Computed values

According to rev-vdW-DF2, the band of the bend of GeH bonded to two Si (mixed with the bend of H bonded to Ge and Si; the higher in wavenumber of 2 such; one mode per cell) at the reacting site after the step H* + H* → H2(g) (with both atoms from the first of two neighbouring top atoms that aren't dimerised (SiH-H and GeH-H); each site atom also has an outer H) on hydrogen-terminated Si(001) 2×1 surface (2.4 nm² per periodic cell) (remark: the product may have lower forms) has a harm. freq. of 544 cm⁻¹.